Calculations on PdZr2 (space group I4/mcm, no. 140) with HSE yield a calculated energy band gap of 0.00 eV.
With PBEsol+SOC, we obtain for Mg3Y4Al (space group P4/mmm) a calculated energy band gap of 0.00 eV.
Calculations on Si4Sn3Ge (space group P1) with HSEsol yield a calculated energy band gap of 0.73 eV.
Calculations on LaSi2TaO8 (space group I-4, no. 82) with HSE yield a calculated energy band gap of 4.68 eV.
With DD-PBE0, we obtain for ScPS4 (space group P-1) a calculated energy band gap of 2.95 eV.
Calculations on Li2TlAsO4 (space group I-42m) with LDA yield a calculated energy band gap of 2.68 eV.
With HSE, we obtain for SrGe4Se5 (space group Immm, no. 71) a calculated energy band gap of 0.96 eV.
Calculations on sphalerite (ZnS) (under uniaxial strain of +1% in the [110] direction) with HSE yield a calculated energy band gap of 3.35 eV. Measurements on unstrained ZnS (cubic, F-43m) find a band gap of 3.68 eV (298 K).
Calculations on Ti2SnN (space group R-3m) (on the lattice of Ti2GeN) with HSE yield a calculated energy band gap of 0.00 eV.
Calculations on Sc4BiSb3Te4 (space group I4mm, no. 107) (keeping the Sc4BiSb3Se4 lattice) with HSE yield a calculated energy band gap of 0.00 eV.
Calculations on YMgB4 (space group P6/mmm, no. 191) ((1,1) superlattice) with HSE yield a calculated energy band gap of 0.00 eV.
Calculations on NbWIr2 (space group Pmmm) with HSE yield a calculated energy band gap of 0.00 eV.
With HSE, we obtain for MnRhPtGa (space group F-43m, no. 216) (keeping the MnRhPtAl lattice) a calculated energy band gap of 0.00 eV.
Calculations on alpha-PbO2 with SCAN yield a calculated energy band gap of 0.00 eV. As measured, PbO2 (β, P42/mnm) has an optical gap of 1.7 eV.
Calculations on CuAlTe2 (space group Pm, no. 6) (at 0.5 GPa) with MS1 yield a calculated energy band gap of 0.91 eV. In the lab, CuAlTe2 (I-42d) at ambient pressure shows a band gap of 2.06 eV.
Calculations on LuOF (space group Pnma, no. 62) (keeping the ScOF lattice) with HSE yield a calculated energy band gap of 7.74 eV.
With GGA-PBEsol, we obtain for NaPSe2 (space group R-3m, no. 166) a calculated energy band gap of 0.39 eV.
With HSE, we obtain for In3GaAl2N6 (space group P3m1, no. 156) ((0001) biaxial strain, ε_∥ = +2.4%, ε_⊥ = 0) a calculated energy band gap of 1.57 eV.
Calculations on GaPSe4 (space group P-42c, no. 112) (at 0.5 GPa) with HSEsol+SOC yield a calculated energy band gap of 2.31 eV.
With GGA-PBEsol, we obtain for Sn3Si11 (space group R3m, no. 160) (keeping the Ge3Si11 lattice) a calculated energy band gap of 0.00 eV.
Calculations on ScSnIO6 (space group P312, no. 149) (+2.4% isotropic strain within the (0001) plane) with GGA-PBEsol yield a calculated energy band gap of 0.85 eV.
With rSCAN, we obtain for ZnGaAlS2O2 (space group C2, no. 5) (-2% isotropic strain within the (001) plane) a calculated energy band gap of 1.82 eV.
Calculations on zinc-blende InP (space group F-43m) (+2.4% uniaxial strain along [110], other dimensions held) with r²SCAN0 yield a calculated energy band gap of 2.04 eV. As measured, unstrained InP (F-43m) has a band gap of 1.35 eV (300 K).
With DD-RSH-CAM, we obtain for Tl2PbI2Cl2 (space group Cm, no. 8) a calculated energy band gap of 3.50 eV.